* monoclinic zirconia, hydrogen–niobium defect pair (H_i–Nb_Zr), charge -1, spin 1/2, about C1 symmetry, nucleus: Zr with 7 O at 2.07 to 2.27 Å, 3.53 Å from the atom with the most spin: DD-PBE0 on HSE06 geometries (remark: hardly checked against measurements for such a metal; the isotropic part lacks core polarization) anisotropic component (A∥ − A_iso)/2 of the ⁹¹Zr hyperfine tensor 0.23 MHz
* HZO (Pc), fluorine–fluorine defect pair (F_O–F_O), polar orthorhombic phase, Hf and Zr in alternate (001) planes, charge -1, spin 1/2, on the O site with 1 Hf and 2 Zr at a mean 2.11 Å and the O site with 1 Hf and 2 Zr at a mean 2.11 Å, about C1 symmetry, nucleus: Zr with 6 O at 2.09 to 2.55 Å and 1 F at 2.14 Å, 3.31 Å from the atom with the most spin: PBEsol on HSE06 geometries (remark: hardly checked against measurements for such a metal; this charge is never the stable one; the orbital term is left out, and may be large; the isotropic part lacks core polarization) anisotropic component (A∥ − A_iso)/2 of the ⁹¹Zr hyperfine tensor -8.68 MHz